HSE predicts that the (11$\bar{2}$0) facet of InBP$_{2}$ (space group P3m1) (7.2 Å slab) has a CBM depth below vacuum of 3.87 eV.
HSE gives a neutral native Sr interstitial (Sr$_{\mathrm{i}}$) in CuSr (space group Pnma) (32 atoms/cell) a DOS within ~0.4 eV of E$_{F}$ of 0.491 states/eV per atom.
LDA gives the (010) surface of HfGeN2O (space group Cc) (6.2 Å film) (remark: doubtful: the cells may differ in a second way, such as a distortion that only some of them made, so their differences needn't come from the stated change) a valence band maximum below the vacuum level of 5.76 eV.
r²SCAN predicts that a Cr-for-W substitution (Cr$_{\mathrm{W}}$) in hexagonal WSi$_{2}$ (space group P6$_{2}$22) (site fraction 1/9) has a ΔE$_{sub}$ of 0.14 eV.
BEEF-vdW predicts that a Nb-for-W substitution (Nb$_{\mathrm{W}}$) in monoclinic WP$_{2}$ (site fraction 1/12) has a DOS within ~0.4 eV of E$_{F}$ of 0.347 states/eV per atom.
HSE predicts that a neutral As vacancy (V$_{\mathrm{As}}$) in a sheet of SiAsS (36 atoms/cell) has a CBM depth below vacuum of 4.67 eV.
r2SCAN+D3(BJ)-ATM+SOC gives the (110) facet of ordered Ba$_{0.5}$Sr$_{0.25}$Ca$_{0.25}$ (space group P4mm) (6.8 Å slab) a calculated energy gap of 0.00 eV.
r²SCAN predicts that the (110) facet of MoTiGe$_{4}$ (space group F222) (8.5 Å slab) has a valence band maximum below the vacuum level of 4.29 eV.
GGA-PBEsol predicts that a neutral He interstitial defect (He$_{\mathrm{i}}$) in durangite (AlNaAsO$_{4}$F) (vs. pure elements, 32 atoms/cell) has a formation energy E$_{f}$ of 0.91 eV.
r2SCANh+SOC predicts that PtTiS$_{3}$Se (space group Cm) has a calculated widest band gap in the vicinity of the Fermi level of 0.966 eV and a calculated E$_{LUMO}$ − E$_{HOMO}$ of 0.966 eV.
rVV10 predicts that monoclinic As$_{2}$Se$_{3}$ (space group P2$_{1}$/c) has a calculated widest band gap in the vicinity of the Fermi level of 1.034 eV and a calculated E$_{LUMO}$ − E$_{HOMO}$ of 1.034 eV. In the lab, As2Se3 (P21/c) shows an optical gap of 2.0 eV (monoclinic, single crystal, 10 K, direct-transition fit to absorption edge).
HSE predicts that the (11-20) surface of ZnAlAsS (space group R3m) (5.9 Å film) has a calculated minimum direct band gap of 1.892 eV.
HSE gives ordered In$_{0.5}$Al$_{0.5}$P$_{0.5}$Sb$_{0.5}$ (space group P3m1) a DOS within ~0.4 eV of E$_{F}$ of 0.032 states/eV per atom.
MS-PBEl predicts that the (010) facet of Mo$_{6}$W$_{3}$V$_{2}$Nb (space group Cmmm) (4.7 Å slab) has a DOS within ~0.2 eV of E$_{F}$ of 1.401 states/eV per atom.
HSE gives the (100) facet of GaCsP (space group Immm) (3.8 Å slab) a valence band maximum below the vacuum level of 3.90 eV.
HSE06+D3(BJ) gives Ti substituting for Bi (site 2 of 2) in CuBi4Te7 (space group P-3m1) (1 in 12) a ΔE$_{sub}$ of -1.23 eV.
HSE gives a Pb-for-In substitution (Pb$_{\mathrm{In}}$) (site 3 of 3) in ordered In$_{0.5}$Ga$_{0.375}$Al$_{0.125}$N (space group Cmm2) (site fraction 1/8) (remark: doubtful: it includes the strain energy of another functional's geometry) a ΔE$_{sub}$ of 2.67 eV.
HSE gives ordered SrMg$_{0.5}$Zn$_{0.5}$ (space group R3m) (remark: doubtful: it includes the strain energy of another functional's geometry) a formation energy per atom of -0.04 eV per atom.
HSE predicts that GaAlBaB$_{2}$O$_{7}$ (space group R3) has a median of the energy distribution of optical transitions of 13.41 eV.
GGA-PBEsol gives FePt6 (space group Immm) a magnetic moment of 0.55 μB/atom.
r2SCAN+SOC gives a neutral H interstitial in ZrRh5P (space group P4/mmm) (28-atom cell) a DOS within ~0.4 eV of E$_{F}$ of 0.630 states/eV per atom.
r²SCAN predicts that MgScGaSe4 (space group P222, No. 16) has a polycrystalline transverse sound velocity of 1.773 km s⁻¹ and a Θ$_{D}$ (elastic) of 196.7 K.
HSE predicts that the (101) facet of Ag$_{2}$BeI$_{4}$ (space group I$\bar{4}$2m) (16.7 Å slab) has a calculated energy gap of 3.77 eV.
BEEF-vdW gives BiIn$_{4}$Ag$_{2}$SbTe$_{4}$ (space group C222) a bulk modulus B$_{0}$ of 31 GPa.
HSE gives MgSiO3 post-perovskite (space group Cmcm) a calculated widest band gap in the vicinity of the Fermi level of 7.040 eV and a calculated E$_{LUMO}$ − E$_{HOMO}$ of 7.040 eV. Experimentally, MgSiO3 (enstatite, Pbca) has a band gap of 8.8 eV (300 K, normal-incidence specular reflectance).
DD-PBE0 predicts that a neutral Bi-on-Mo antisite defect (Bi$_{\mathrm{Mo}}$) (5-fold site) in Mo$_{2}$BiCuO$_{8}$ (space group P1) (36 atoms/cell) has a calculated E$_{LUMO}$ − E$_{HOMO}$ of 1.495 eV, a total spin moment m$_{s}$ of the cell of 1 μ_B and a maximum site-projected spin moment of 0.670 μ_B.
HSE gives IrAsTe (space group Pmn21) (remark: doubtful: it includes the strain energy of another functional's geometry) a formation energy per atom of -0.61 eV per atom.
GGA-PBEsol predicts that the (100) surface of SrIn8 (space group I4/mmm) (14.7 Å film) has a vacuum work function of 3.84 eV.
HISS gives PdIrSi$_{2}$ (space group P2$_{1}$/m) a calculated energy gap of 0.00 eV.
GGA-PBEsol gives a neutral Pt-on-Rh antisite (site 2 of 3) in MnRh6Pt (space group Pmmm) (32-atom cell) a DOS within ~0.4 eV of E$_{F}$ of 1.315 states/eV per atom, a degree of spin polarisation around E$_{F}$ of 0.14 %, a total spin moment m$_{s}$ of the cell of 0.421 μ_B and a maximum site-projected spin moment of 2.778 μ_B.
SOGGA11-X predicts that a neutral Ag vacancy in Ca2AgZn2P3 (space group P63/mmc) (48-atom cell) has a calculated widest band gap in the vicinity of the Fermi level of 1.055 eV and a calculated E$_{LUMO}$ − E$_{HOMO}$ of 0.000 eV.
HSE predicts that the (11$\bar{2}$0) facet of AgCaF$_{3}$ (space group R3c) (8.9 Å slab) has a mean nearest-neighbour (NN) spacing of 2.234 Å, a z$_{max}$ − z$_{min}$ of the slab's atomic positions of 7.639 Å and a minimum interatomic distance of 2.180 Å.